compound & space group & system & method & remark & result \\
\hline
rhombohedral Co$_7$Mo$_3$Nb$_3$ & R3m, rhombohedral & - & r²SCAN & - & E$_f$ 0.00 eV atom⁻¹ \\
MgCd2ZnSe4 & Cm & - & optB88-vdW & - & direction-averaged hole mass m$_h$ (harmonic mean) 0.249 mₑ \\
Hf3Si3N8 & Imm2 & - & r²SCAN & - & electron effective mass m* 0.53 mₑ \\
hexagonal Hg$_2$K$_2$PSb & P$\bar{6}$m2, hexagonal & - & GGA-PBE & - & E$_f$ -0.30 eV atom⁻¹ \\
trigonal Zn$_2$CdMgO$_4$ & P3m1, trigonal & (0001) plane strained biaxially by -1.5%, remaining dimensions unchanged & GGA-PBE & - & direction-averaged hole mass m$_h$ (harmonic mean) 0.512 mₑ; ΔE vs. the undeformed cell 4.963 meV per atom; average in-plane stress (tensile positive) -3.939 GPa \\
beta-MgPd3 & Pm-3m & - & GGA-PBE & - & E$_f$ -0.47 eV atom⁻¹ \\
monoclinic ZrGe$_2$SiO$_8$ & C2, monoclinic & - & GGA-PBEsol & doubtful & direction-averaged hole mass m$_h$ (harmonic mean) 4.000 mₑ \\
hexagonal Co$_5$Gd & P6/mmm, hexagonal & -4.5% axial strain in the [0001] direction & GGA-PBE & - & density of states N(E) averaged over approximately E$_F$ ± 0.2 eV 1.674 states/eV per atom; spin polarisation near the Fermi level -77.78 %; max. atomic spin moment m$_s$ 6.639 Bohr magnetons; ΔE vs. the undeformed cell 14.41 meV per atom; uniaxial normal stress (compression negative) -6.552 GPa \\